Task: estimate the LAK on r²SCAN geometries result for an O atom (bonded to 2 In and 2 Zn; 3.16 Å from the defect) at an O vacancy holding two H (charge 0; as two H on metals; the missing O was bonded to 2 In and 2 Zn; nearest metals In at 2.1 Å, Zn at 2.2 Å, Zn at 2.4 Å, In at 2.8 Å and Zn at 3.0 Å) in amorphous In-Zn oxide (In:Zn = 1:2) (remark: such values missed their lab check; a learned potential made the glass; includes a lasting rearrangement of the glass).
Answer: quadrupole coupling C_Q of ¹⁷O 2.89 MHz

Q: What does LAK on r²SCAN geometries give for an O atom (bonded to 3 In; 3.63 Å from the defect) at an O vacancy holding two H (charge +2; as one H on metal and a hydroxyl; the missing O was bonded to 2 In and 1 Zn; nearest metals Zn at 1.9 Å, In at 2.3 Å, In at 2.5 Å, Zn at 2.7 Å and In at 3.4 Å) in amorphous In-Zn oxide (In:Zn = 5:1) (remark: such values missed their lab check; a learned potential made the glass)?
A: The quadrupole coupling C_Q of ¹⁷O is 2.35 MHz.

Q: What does HSE06 on r²SCAN geometries give for an O atom (bonded to 4 Zn; 3.35 Å from the defect) at an O vacancy (charge +2; the missing O was bonded to 1 Ga and 2 Zn; nearest metals Ga at 1.8 Å, Zn at 2.1 Å, Zn at 2.5 Å, Zn at 3.2 Å and Zn at 3.6 Å) in amorphous Ga-Zn oxide (Ga:Zn = 1:5) (remark: such values missed their lab check; a learned potential made the glass)?
A: The quadrupole coupling C_Q of ¹⁷O is 2.53 MHz.

Q: What does LAK on r²SCAN geometries give for an O atom (bonded to 2 In and 1 Ga; 3.46 Å from the defect) at interstitial H (charge +1; as a hydroxyl; nearest metals Zn at 2.5 Å, Ga at 2.6 Å, In at 2.6 Å, In at 2.7 Å and In at 2.7 Å) in amorphous In-Ga-Zn oxide (In:Ga:Zn = 2:3:1) (remark: such values missed their lab check; a learned potential made the glass)?
A: The quadrupole coupling C_Q of ¹⁷O is 5.99 MHz.

Q: What does LAK on r²SCAN geometries give for an O atom (bonded to 2 In and 1 Ga; 3.13 Å from the defect) at interstitial H (charge +1; as a hydroxyl; nearest metals In at 2.6 Å, In at 2.6 Å, In at 2.6 Å, Zn at 2.7 Å and Zn at 3.0 Å) in a-InGaZnO$_4$ cooled at a rate of 3 × 10¹² K/s (remark: such values missed their lab check; a learned potential made the glass)?
A: The quadrupole coupling C_Q of ¹⁷O is 4.57 MHz.

Task: estimate the HSE06 on r²SCAN geometries result for an O atom (bonded to 2 Ga and 1 Zn; 2.65 Å from the defect) at an O vacancy holding two H (charge 0; as two H on metals; the missing O was bonded to 3 Ga; nearest metals Ga at 1.8 Å, Ga at 2.1 Å, Ga at 2.2 Å, Zn at 3.4 Å and Ga at 3.5 Å) in non-crystalline Ga-Zn oxide of metal composition Ga:Zn = 2:1 (remark: such values missed their lab check; a learned potential made the glass).
Answer: quadrupole coupling C_Q of ¹⁷O 5.56 MHz

Task: estimate the r²SCAN with semicore states result for an O atom (bonded to 1 In, 1 Ga and 1 Zn at 1.87 to 2.03 Å) in amorphous In-Ga-Zn-O (In:Ga:Zn = 1:3:2) (defect-free, melt-quenched sample 6) (remark: such values missed their lab check; a learned potential made the glass).
Answer: quadrupole coupling C_Q of ¹⁷O 5.64 MHz

Q: What does r²SCAN with semicore states give for an O atom (bonded to 3 In and 1 Zn at 2.03 to 2.28 Å) in amorphous In-Ga-Zn-O (In:Ga:Zn = 10:1:1) (defect-free, melt-quenched sample 5) (remark: such values missed their lab check; a learned potential made the glass)?
A: The quadrupole coupling C_Q of ¹⁷O is -3.06 MHz.

Q: What does HSE06 on r²SCAN geometries give for an O atom (bonded to 2 In and 1 Ga; 3.84 Å from the defect) at an O vacancy (charge +2; the missing O was bonded to 2 In and 1 Ga; nearest metals Ga at 2.3 Å, In at 2.5 Å, In at 2.6 Å, Zn at 2.9 Å and In at 3.1 Å) in amorphous In-Ga-Zn-O (In:Ga:Zn = 3:2:1) (remark: such values missed their lab check; a learned potential made the glass)?
A: The quadrupole coupling C_Q of ¹⁷O is 5.06 MHz.

Task: estimate the DFT-r2SCAN result for an O atom (of a hydroxyl; neighbours Ga at 1.87 Å (which has 5 O), Ga at 1.94 Å (5 O); H at 0.994 Å; 0.99 Å from the defect) at interstitial H (charge +1; as a hydroxyl; nearest metals Ga at 2.4 Å, Ga at 2.4 Å, Ga at 2.6 Å, Zn at 2.7 Å and Zn at 3.1 Å) in amorphous Ga-Zn oxide (Ga:Zn = 5:1) (remark: such values missed their lab check; a learned potential made the glass).
Answer: quadrupole coupling C_Q of ¹⁷O 6.83 MHz and field-gradient asymmetry η 0.42

Q: What does DFT-r2SCAN give for an O atom (bonded to 3 In and 1 Ga; 2.80 Å from the defect) at an O vacancy (charge 0; the missing O was bonded to 2 Ga; nearest metals Ga at 1.6 Å, Ga at 1.7 Å, Ga at 2.6 Å, In at 3.3 Å and In at 3.5 Å) in non-crystalline In-Ga oxide of metal composition In:Ga = 1:2 (remark: such values missed their lab check; a learned potential made the glass)?
A: The quadrupole coupling C_Q of ¹⁷O is 3.30 MHz and the field-gradient asymmetry η is 0.33.

Q: What does LAK on r²SCAN geometries give for an O atom (bonded to 2 Ga and 1 Zn at 1.86 to 1.91 Å) in amorphous In-Ga-Zn-O (In:Ga:Zn = 1:4:1) (defect-free, melt-quenched sample 7) (remark: such values missed their lab check; a learned potential made the glass)?
A: The quadrupole coupling C_Q of ¹⁷O is 5.37 MHz.

Task: estimate the r²SCAN with semicore states result for an O atom (bonded to 4 In at 2.08 to 2.28 Å) (the higher in coupling of 2 such) in am-In$_2$O$_3$ (defect-free, melt-quenched sample 7) (remark: such values missed their lab check; a learned potential made the glass).
Answer: quadrupole coupling C_Q of ¹⁷O -2.09 MHz

Task: estimate the DFT-r2SCAN result for an O atom (bonded to 2 In and 2 Zn; 2.73 Å from the defect) at interstitial H (charge +1; as a hydroxyl; nearest metals Zn at 2.4 Å, Zn at 2.5 Å, In at 2.6 Å, In at 2.7 Å and In at 2.7 Å) in non-crystalline In-Zn oxide of metal composition In:Zn = 1:3 (remark: such values missed their lab check; a learned potential made the glass).
Answer: quadrupole coupling C_Q of ¹⁷O 1.92 MHz and field-gradient asymmetry η 0.66

Task: estimate the LAK on r²SCAN geometries result for an O atom (bonded to 2 In and 1 Ga; 1.83 Å from the defect) at interstitial H (charge +1; as a hydroxyl; nearest metals In at 2.5 Å, In at 2.6 Å, Ga at 2.6 Å, In at 3.0 Å and In at 3.3 Å) in non-crystalline In-Ga oxide of metal composition In:Ga = 2:1 (remark: such values missed their lab check; a learned potential made the glass).
Answer: quadrupole coupling C_Q of ¹⁷O -2.95 MHz

Task: estimate the DFT-r2SCAN result for an O atom (bonded to 2 In and 1 Ga; 3.49 Å from the defect) at an O vacancy holding two H (charge +2; as one H on metal and a hydroxyl; the missing O was bonded to 3 Ga; nearest metals Ga at 1.9 Å, Ga at 2.0 Å, Ga at 2.4 Å, In at 3.3 Å and Ga at 3.3 Å) in non-crystalline In-Ga oxide of metal composition In:Ga = 1:1 (remark: such values missed their lab check; a learned potential made the glass).
Answer: quadrupole coupling C_Q of ¹⁷O 4.68 MHz and field-gradient asymmetry η 0.23